First-principles data

Crystal, Symmetry, Method, Remark, Result
GaInPAs, "Pmn2_1, no. 31", RPBE, -, computed bandgap 0.00 eV
MoHfCN, "P3m1, no. 156", PBE, without LO-TO splitting, maximum zone-center phonon frequency (no LO-TO splitting) 695 cm^-1